Sn<sub>2</sub>TeSe<sub>2</sub> (Immm) was studied in r²SCAN+rVV10, where its avg. Bader vol. (Sn) equals 20.6 Å³, its avg. Bader vol. (Te) equals 39.6 Å³ and its avg. Bader vol. (Se) equals 31.9 Å³.

Na<sub>4</sub>U<sub>3</sub>TiN<sub>8</sub> (C2) was studied in r2SCAN, where its hull distance equals 32 meV per atom, its cohesive energy of the solid equals 5.19 eV atom⁻¹, its volumetric mass density equals 7.14 g cm⁻³ and its E<sub>form</sub> (SOC) equals -1.249 eV atom⁻¹.

Cu<sub>2</sub>Se<sub>3</sub>S (Pm) was studied in r2SCAN, where its average volume per atom equals 18.8 Å^3/atom.

La₂FeAgN (P4/mmm) was studied in r2SCAN, where its average volume per atom equals 21.1 Å^3/atom.